Calculated properties

- substitutional C at the S site in a freestanding 2H-WS2 monolayer under a compressive biaxial strain of 2%: rev-vdW-DF2 (remark: a lower bound, as the guest's own compounds aren't counted; not checked against measurements) E_f(q=0) under W-rich conditions with graphite as the C reference 2.44 eV, E_f(q=0) under S-rich conditions with graphite as the C reference 3.66 eV
- Al_Sn in free-standing puckered monolayer SnSe: rev-vdW-DF2 (remark: not checked against measurements) neutral formation energy from fcc Al and α-Sn 0.07 eV
- intralayer Co interstitial in free-standing monolayer InSe: rev-vdW-DF2 (remark: not checked against measurements) neutral formation energy referenced to hcp Co 1.82 eV
- substitutional Mo at the W site in a freestanding 2H-WSe2 monolayer under a compressive biaxial strain of 2%: r²SCAN+rVV10 (remark: a lower bound, as the guest's own compounds aren't counted; not checked against measurements) energy of formation when neutral, tungsten-rich, taking molybdenum from its bcc crystal -0.43 eV, energy of formation when neutral, selenium-rich, taking molybdenum from its bcc crystal -2.02 eV